HSE06+D3 gives BiNaSeTe (R3m, #160) a ΔE$_{f}$ of -0.73 eV/atom.

HSE06 gives Zn2AsI (I-42d) a calculated band-gap energy of 2.24 eV.

r2SCAN with spin-orbit coupling gives Al$_{3}$InSb$_{4}$ (P3m1, #156) a r2SCAN spin splitting at the valence band maximum of 0.000 meV, a linear-in-k spin-splitting parameter of the valence band edge from r²SCAN of 0.00 eV Å, a Rashba-like share of the spin pattern at the top of the valence band (r2SCAN meta-GGA) of 0.00 %, a spin splitting at the bottom of the conduction band with the r2SCAN meta-GGA of 7 meV and a linear spin-splitting coefficient at the conduction band minimum (r2SCAN) of 0.41 eV Å.

r²SCAN gives ScTiNi2 (Fm-3m) a ΔE$_{f}$ of -0.36 eV/atom.